Calculated properties

formula & space group & case & functional & remark & result \\
\hline
K4IrO4 & C2/m & N substituting for O, 1 in 16 & DFT (r2SCAN) & - & total spin magnetic moment of the cell 9 μB \\
Zr3GeO8 & I-42m & Be substituting for Ge, 1 in 4 & DFT (r2SCAN) & - & total spin magnetic moment of the cell 2 μB; largest atomic spin magnetic moment 0.428 μB \\
barium zirconium oxide & I4/mcm & silicon-on-oxygen substitution (Si$_{O}$) (4-fold site), 1/24 substitution & r2SCAN+D3(BJ)-ATM & - & total spin magnetic moment of the cell 2 μB; largest atomic spin magnetic moment 0.740 μB \\
Ga$_2$Zn$_3$Si$_3$N$_8$ & Cmm2 & aluminum-on-zinc substitution (Al$_{Zn}$) (4-fold site), 1/6 substitution & DFT (r2SCAN) & doubtful & total spin magnetic moment of the cell 0.408 μB; largest atomic spin magnetic moment 0.020 μB \\
disodium manganese diphosphate & P$\bar{1}$ & cadmium-on-sodium substitution (Cd$_{Na}$) (5-fold site), 1/8 substitution & DFT (r2SCAN) & doubtful: two programs disagree under PBEsol & total spin magnetic moment of the cell 21 μB \\
ε-gallium monoselenide & - & magnesium-on-gallium substitution (Mg$_{Ga}$) (site 1 of 2), 1/16 substitution & r2SCAN+D3(BJ) & doubtful & total spin magnetic moment of the cell 0.223 μB; largest atomic spin magnetic moment 0.043 μB \\
GeBi$_4$Te$_7$ & P$\bar{3}$m1 & erbium-on-bismuth substitution (Er$_{Bi}$) (site 2 of 2), 1/12 substitution & mBEEF & doubtful & total spin magnetic moment of the cell 2.856 μB; largest atomic spin magnetic moment 2.611 μB \\
ordered Hf$_{0.8}$Ti$_{0.2}$S$_2$ & P$\bar{3}$m1 & niobium-on-titanium substitution (Nb$_{Ti}$), 1/4 substitution & vdW-DF2 & doubtful & total spin magnetic moment of the cell 1 μB; largest atomic spin magnetic moment 0.407 μB \\
InAuRa$_2$O$_4$ & P4/mmm & magnesium-on-gold substitution (Mg$_{Au}$), 1/4 substitution & DFT (r2SCAN) & - & total spin magnetic moment of the cell 0.927 μB; largest atomic spin magnetic moment 0.051 μB \\
kaliochalcite (KH$_3$Cu$_2$S$_2$O$_{10}$) & - & lithium-on-copper substitution (Li$_{Cu}$), 1/4 substitution & DFT (r2SCAN) & - & total spin magnetic moment of the cell 4 μB; largest atomic spin magnetic moment 0.976 μB \\
TiMo2Se2Te4 & P3m1 & Sb substituting for Te (site 2 of 4), 1 in 16 & rVV10 & doubtful & total spin magnetic moment of the cell 0.148 μB; largest atomic spin magnetic moment 0.114 μB \\
In$_6$N$_4$PAs & P3m1 & neutral vacant indium site (Va$_{In}$) (site 3 of 6), supercell of 36 atoms & DFT (r2SCAN) & doubtful & total spin magnetic moment of the cell 0.366 μB; largest atomic spin magnetic moment 0.063 μB \\
CsO$_3$Br & R3m & sulfur-on-bromine substitution (S$_{Br}$), 1/9 substitution & DFT (r2SCAN) & - & total spin magnetic moment of the cell 1 μB; largest atomic spin magnetic moment 0.142 μB \\
ordered Ga$_{0.75}$Al$_{0.25}$N & R3m & carbon-on-nitrogen substitution (C$_{N}$) (site 4 of 4), 1/16 substitution & r2SCAN+D3(BJ) & - & total spin magnetic moment of the cell 0.919 μB; largest atomic spin magnetic moment 0.361 μB \\
Mg3BN3 & P4/mmm & neutral Mg vacancy (4-fold site), 56-atom cell & r2SCAN+rVV10 & - & total spin magnetic moment of the cell 2 μB; largest atomic spin magnetic moment 0.314 μB \\
PdRb$_3$F$_5$ & P4/mbm & oxygen-on-fluorine substitution (O$_{F}$) (next to 4 Rb), 1/20 substitution & DFT (LDA) & - & total spin magnetic moment of the cell 1 μB; largest atomic spin magnetic moment 0.955 μB \\
zircon scandium orthovanadate & - & rhenium-on-vanadium substitution (Re$_{V}$), 1/8 substitution & PBEsol+U & - & total spin magnetic moment of the cell 1.998 μB; largest atomic spin magnetic moment 1.242 μB \\
Hg5ZnTe6 & P3m1 & neutral Hg vacancy (site 5 of 5), 48-atom cell & r2SCAN+D4 & doubtful: the moment doesn't fit the electron count, so bands are partly filled on this k-mesh & total spin magnetic moment of the cell 1.269 μB; largest atomic spin magnetic moment 0.089 μB \\
tellurium(VI) oxide & R$\bar{3}$c & manganese-on-tellurium substitution (Mn$_{Te}$), x_Mn = 6.25% & DFT (r2SCAN) & - & total spin magnetic moment of the cell 1 μB; largest atomic spin magnetic moment 1.977 μB \\
FeSbSe & P2$_1$/c & manganese-on-iron substitution (Mn$_{Fe}$), 1/12 substitution & DFT (r2SCAN) & doubtful & total spin magnetic moment of the cell 1 μB; largest atomic spin magnetic moment 3.266 μB \\
NaK$_2$SbCl$_6$ & R3 & radium-on-potassium substitution (Ra$_{K}$) (site 2 of 2), 1/8 substitution & OFR2 & - & total spin magnetic moment of the cell 0.999 μB; largest atomic spin magnetic moment 0.116 μB \\
Mo$_2$KO$_2$Cl$_7$ & C2/c & selenium-on-chlorine substitution (Se$_{Cl}$) (site 4 of 4), 1/14 substitution & WC & - & total spin magnetic moment of the cell 3 μB; largest atomic spin magnetic moment 0.797 μB \\
GaIrMn$_2$ & P4/mmm & zinc-on-gallium substitution (Zn$_{Ga}$), 1/8 substitution & DFT-PBEsol & not the ground state & total spin magnetic moment of the cell 40.78 μB; largest atomic spin magnetic moment 2.451 μB \\
Cd$_5$MgS$_2$Te$_4$ & P3m1 & antimony-on-tellurium substitution (Sb$_{Te}$) (site 3 of 4), 1/12 substitution & BEEF-vdW & doubtful: the moment doesn't fit the electron count, so bands are partly filled on this k-mesh & total spin magnetic moment of the cell 0.549 μB; largest atomic spin magnetic moment 0.098 μB \\
wolframite-type magnesium wolframate & P2/c & rhenium-on-magnesium substitution (Re$_{Mg}$), 1/4 substitution & vdW-DF-cx & - & total spin magnetic moment of the cell 1 μB; largest atomic spin magnetic moment 0.830 μB \\
VTiO$_3$ & R3c & manganese-on-vanadium substitution (Mn$_{V}$), 1/8 substitution & LAK & - & total spin magnetic moment of the cell 2 μB; largest atomic spin magnetic moment 4.388 μB \\
strontium orthogermanate & P2$_1$/c & boron-on-germanium substitution (B$_{Ge}$), 1/4 substitution & DFT (r2SCAN) & - & total spin magnetic moment of the cell 1 μB; largest atomic spin magnetic moment 0.499 μB \\
paratellurite (tellurium(IV) oxide) & - & lithium-on-tellurium substitution (Li$_{Te}$), x_Li = 6.25% & TASK & - & total spin magnetic moment of the cell 0.996 μB; largest atomic spin magnetic moment 0.189 μB \\
Cu2CdSnTe4 & I-42m & Cr substituting for Cu, 1 in 8 & DFT (r2SCAN) & doubtful: the moment doesn't fit the electron count, so bands are partly filled on this k-mesh & total spin magnetic moment of the cell 4.695 μB; largest atomic spin magnetic moment 3.625 μB \\
CaV2O6 & C2/m & Cr substituting for V, 8.33% Cr & TASK & - & total spin magnetic moment of the cell 1 μB; largest atomic spin magnetic moment 1.152 μB \\
Ga4Al4Se7S & P3m1 & neutral Se-on-Ga antisite (site 3 of 4), 48-atom cell & r2SCAN+D3(BJ)-ATM & - & total spin magnetic moment of the cell 1 μB; largest atomic spin magnetic moment 0.202 μB \\
Li2MoOF5 & Cm & neutral F vacancy (site 2 of 3), 27-atom cell & N12 & doubtful: the moment doesn't fit the electron count, so bands are partly filled on this k-mesh & total spin magnetic moment of the cell 2.88 μB; largest atomic spin magnetic moment 1.495 μB \\